SrAl$_4$S$_7$ (strontium aluminum sulfide) in C2/c, under uniaxial strain of +2% in the [010] direction | DFT-r2SCAN | lowest zone-center optical phonon frequency (negative if imaginary) 42.72 cm^-1 | orientationally averaged electronic relative permittivity ε$_r$,∞ 4.100 | long-wavelength index of refraction (isotropic average) 2.025